ωB97X-D3(BJ) gives the gas-phase formation of Sc(C2H5)2Cl and Zn(C2H5)Cl from Sc(C2H5)Cl2 and Zn(C2H5)2 via ligand exchange a Sc-C distance (new bond, first product) of 2.14 Å, a Mayer bond index for the Sc-C bond formed in the first product of 0.97, a Hirshfeld atomic charge of scandium in product 1 of 0.55 e, a length of the newly formed Zn–Cl bond in the second product of 2.11 Å, a Mayer bond order of the second product's new zinc–chlorine bond of 1.02 and a Hirshfeld charge on Zn in the second product of 0.50 e. ωB97X-D3(BJ) gives the transition state of the gas-phase silylation ScCp2Cl + SiH4 → Sc(SiH3)CpCl + CpH (on the singlet potential energy surface) a Sc-C distance (breaking bond) of 2.53 Å, a Mayer bond order of the scissile scandium–carbon bond of 1.15, a H-Si distance (breaking bond) of 2.15 Å, a Mayer bond order of the scissile hydrogen–silicon bond of 0.19, an incipient Sc–Si bond distance of 2.72 Å and a Sc–Si Mayer bond order (forming bond) of 0.73.